Task: estimate the rev-vdW-DF2 result for the elementary step Mo(NH₃)F* → MoF* + NH₃* on the Mo/N termination of β-Mo₂N(001) (remark: this method missed its lab check).
Answer: activation energy from the adsorbed reactant 0.27 eV